First-principles data

r²SCAN hyperfine tensors in a cluster-correlation expansion gives the NV⁻ center in diamond with two Ge atoms at cap sites and 0.57% ¹³C under (+1, +1, 0)% strain a T_2* of 3.27 µs and a spin-echo coherence time of 1.70 ms.
r²SCAN hyperfine tensors in a cluster-correlation expansion (single nuclei) gives the NV⁻ defect in cubic SiC containing 3.6% carbon-13 and 0.5% silicon-29 a T_2* of 0.845 µs.